Simulation summary

YbAgSi (P-62m) by r²SCAN -> CIELAB lightness 71, CIELAB a* 0.00, CIE 1976 b* coordinate -1, CIE 1976 a,b chroma 2
LaNiPdAl (P63mc) by r²SCAN -> V_zz(La) -11.0 ×10²¹ V/m², η_Q(La) 0.00, magnitude of the La quadrupole coupling constant 55.0 MHz, maximum lanthanum nuclear quadrupole resonance (NQR) frequency 11.8 MHz, V_zz(Ni) 3.83 ×10²¹ V/m², η_Q(Ni) 0.00
Ti3VN (Pm-3m) by r²SCAN -> g(E_F) 0.68 per eV per atom
Ag5BiF8 (I-4) by r²SCAN shifted to the HSE06 gap -> RI (long-wavelength limit) 1.88, ε_inf 3.52, refractive index at a wavelength of 589 nm 1.92, Δn (long-wavelength limit) 0.015, birefringence value (Δn) at λ = 589 nm 0.019, Abbe number V_d 24
La2ZnPdO6 (P21/c) by r²SCAN -> incompressibility 160 GPa
La15GdO24 (C2) by HSE -> theoretical band gap 4.96 eV
V2WMo (P4/mmm) by r²SCAN -> V_zz(V) 0.05 ×10²¹ V/m², η_Q(V) 0.00, magnitude of the V quadrupole coupling constant 0.065 MHz, maximum vanadium nuclear quadrupole resonance (NQR) frequency 0.014 MHz, V_zz(W) 1.71 ×10²¹ V/m², η_Q(W) 0.00
Rb3AgHg2Cl8 (P-3m1) by r²SCAN + spin-orbit coupling -> spin splitting of the valence band 0.00 meV, valence-band spin-splitting constant 0.00 eV Å, spin splitting of the conduction band 0.00 meV, linear spin-splitting coefficient of the conduction band 0.00 eV Å
Li4NiMn3(PO4)4 (Pm) by r²SCAN+U -> Ni magnetic moment -1.73 μ_B
CsBa2Cr2F11 (I4/mmm) by r²SCAN+U -> V_zz(Cs) -5.23 ×10²¹ V/m², η_Q(Cs) 0.00, magnitude of the Cs quadrupole coupling constant 0.434 MHz, maximum cesium nuclear quadrupole resonance (NQR) frequency 0.093 MHz, V_zz(Ba) -1.41 ×10²¹ V/m², η_Q(Ba) 0.00
Ag3AuSn6 (P21/c) by r²SCAN -> g(E_F) 0.42 per eV per atom
cesium hydrogen monofluorophosphate (P-1) by r²SCAN -> magnitude of the H quadrupole coupling constant 0.141 MHz, maximum hydrogen nuclear quadrupole resonance (NQR) frequency 0.111 MHz, V_zz(P) 7.57 ×10²¹ V/m², η_Q(P) 0.98, V_zz(F) 16.6 ×10²¹ V/m², η_Q(F) 0.05
tungsten trioxide (Pm) by r²SCAN -> W 5d orbital occupancy per atom 3.0, barycentre of the filled part of the W 5d band referenced to the valence band edge E_v -4.00 eV, O 2p orbital occupancy per atom 4.8, barycentre of the filled part of the O 2p band referenced to the valence band edge E_v -2.37 eV
CaPbCoF6 (P-31c) by r²SCAN+U -> magnetization M 0.00 μ_B/atom
Ni12SnSb3 (P4/mmm) by r²SCAN -> ΔE_f -0.10 eV/atom
CsBiGeS4 (P21/c) by r²SCAN shifted to the HSE06 gap + spin-orbit coupling -> RI (long-wavelength limit) 2.53, ε_inf 6.41, refractive index at a wavelength of 589 nm 2.85, Δn (long-wavelength limit) 0.142, birefringence value (Δn) at λ = 589 nm 0.247, direct-transition absorption onset at α = 1 × 10⁴ cm⁻¹ 2.39 eV
RbAg2VO4 (I-42m) by r²SCAN -> average Rb Bader charge 0.85 e, average Ag Bader charge 0.67 e, average V Bader charge 2.22 e, average O Bader charge -1.10 e
CuCNH2S2 (P212121) by r²SCAN -> single-crystal elastic constant C11 82.4 GPa, single-crystal elastic constant C12 18.7 GPa, single-crystal elastic constant C13 21.2 GPa, single-crystal elastic constant C22 36.4 GPa, single-crystal elastic constant C23 18.0 GPa, single-crystal elastic constant C33 59.7 GPa
KNpTaO6 (Imma) by r²SCAN+U -> average Bader volume per K atom 24.5 Å^3, average Bader volume per Np atom 14.0 Å^3, average Bader volume per Ta atom 9.0 Å^3, average Bader volume per O atom 16.6 Å^3
MgNbNi4 (F-43m) by r²SCAN -> reflectance dip wavelength 630 nm, dip reflectivity R_dip 53 %
Li2TlPS4 (I-42m) by r²SCAN -> n-type DOS effective mass 0.85 m_e, electron effective density of states (Nc) at 300 K 2e+19 per cm³, energy difference between the first and second conduction bands 0.91 eV, effective mass of a hole (m*_h) 0.60 m_e, density of states effective mass of holes 3.4 m_e, 300 K effective density of valence-band states N_V 1.6e+20 per cm³
La3Au4Si4 (Immm) by r²SCAN -> average La Bader charge 1.56 e, average Au Bader charge -0.84 e, average Si Bader charge -0.33 e
K2NiF4-type K2FeF4 by r²SCAN+U -> K 3p orbital occupancy per atom 6.0, barycentre of the filled part of the K 3p band referenced to the valence band edge E_v -13.52 eV, Fe 3d orbital occupancy per atom 6.2, barycentre of the filled part of the Fe 3d band referenced to the valence band edge E_v -3.29 eV, F 2p orbital occupancy per atom 5.8, barycentre of the filled part of the F 2p band referenced to the valence band edge E_v -4.94 eV
KNpGeO5 (C2/c) by r²SCAN -> absolute value of the spin moment μ_S at the Np site (SOC included) 1.67 μ_B